formula, space group, method, highest phonon frequency [cm-1], highest longitudinal phonon frequency at gamma [cm-1], mean phonon frequency [cm-1], Debye temperature of the mean phonon frequency [K], widest phonon gap [cm-1], zero point energy [meV/atom]
K4Na2TeO6, P21/c, r²SCAN, 629, 629, 274, 525, 12, 50.9